Computed values

Crystal, Symmetry, System, Functional, Theoretical band-gap energy [eV]
MnRh2Sb (manganese rhodium antimonide), I4/mmm, "(100) slab, 8.2 Å film", r²SCAN, 0.00
Cu-In compound CuIn, -, "film, in (10-10) orientation,, about 11 Å thick", r²SCAN, 0.00
InAuZrTe3, P21/m, "(010) surface, 8.1 Å film", HSE06, 1.03
CsLiZrF6, P312, "(11-20) surface, 8.2 Å film", BEEF-vdW, 4.42